{"compound": "Na3RuCl7", "space_group": "Cm", "method": "HSE06", "calculated band gap [eV]": 1.8}
{"compound": "Rb4KF6", "space_group": "R-3c", "method": "r2SCAN", "calculated band gap [eV]": 0.0}
{"compound": "Y4Sn2C", "space_group": "I4/mmm", "method": "HSE06", "calculated band gap [eV]": 0.0}
{"compound": "BaMnCl5", "space_group": "Cc", "method": "r2SCAN+U+rVV10", "calculated band gap [eV]": 1.4}
{"compound": "PaTcO5", "space_group": "C2/c", "method": "HSE06", "calculated band gap [eV]": 0.5}
{"compound": "TaW5", "space_group": "Cmmm", "method": "r2SCAN", "calculated band gap [eV]": 0.0}
{"compound": "CsRb2Np3O12", "space_group": "R-3m", "method": "r2SCAN", "calculated band gap [eV]": 1.2}
{"compound": "Rb2TiSeS2", "space_group": "P-1", "method": "HSE06", "calculated band gap [eV]": 2.4}
{"compound": "Cs3TbEr2Se6", "space_group": "C2/m", "method": "HSE06", "remark": "4f levels left out", "calculated band gap [eV]": 2.6}
{"compound": "La6CoNiAg2", "space_group": "R-3", "method": "r2SCAN", "calculated band gap [eV]": 0.0}
{"compound": "YWO4", "space_group": "C2", "method": "HSE06", "calculated band gap [eV]": 0.7}
{"compound": "Cr2GeS4", "space_group": "Fd-3m", "method": "HSE06", "calculated band gap [eV]": 0.1}
{"compound": "Ni9In2Ga", "space_group": "P4/mmm", "method": "r2SCAN", "calculated band gap [eV]": 0.0}
{"compound": "LiSr2PtO6", "space_group": "P21/c", "method": "HSE06", "calculated band gap [eV]": 0.6}
{"compound": "Ni3Ir2Pt2", "space_group": "C2/m", "method": "r2SCAN", "calculated band gap [eV]": 0.0}
{"compound": "Ta8Pd", "space_group": "I4/mmm", "method": "r2SCAN", "calculated band gap [eV]": 0.0}
{"compound": "Cs2LiNpI6", "space_group": "R-3m", "method": "r2SCAN+U", "calculated band gap [eV]": 2.7}
{"compound": "Rb2ScPu3O12", "space_group": "C2/m", "method": "r2SCAN+U", "calculated band gap [eV]": 1.3}
{"compound": "BiCrIrO6", "space_group": "P42nm", "method": "HSE06", "calculated band gap [eV]": 0.4}
{"compound": "Sn2VBr6", "space_group": "P21/c", "method": "HSE06", "calculated band gap [eV]": 2.6}
{"compound": "Na3Ni2CoO6", "space_group": "C2/m", "method": "HSE06", "calculated band gap [eV]": 1.3}
{"compound": "Ba3TiS5", "space_group": "I4/mcm", "method": "HSE06", "calculated band gap [eV]": 2.2}
{"compound": "Li2Tl2IrO6", "space_group": "C2/m", "method": "HSE06", "calculated band gap [eV]": 0.0}
{"compound": "K4TlCl5", "space_group": "I4/m", "method": "HSE06", "calculated band gap [eV]": 5.0}